Simulation summary

Task: estimate the DFT-PBEsol result for YRu2Ge2 [I4/mmm].
Answer: electronic density of states near the Fermi level (within about 0.2 eV) 0.562 states/eV per atom, directionally averaged bare plasma frequency 4.436 eV, bare in-plane plasma frequency ω<sub>p</sub>,ab 3.807 eV, Drude plasma energy ħω_p along the c axis 5.481 eV, orientationally averaged ρλ figure of merit 12.82 10⁻¹⁶ Ω m² and in-plane ρ<sub>0</sub> × λ (⊥ c) 16.09 10⁻¹⁶ Ω m²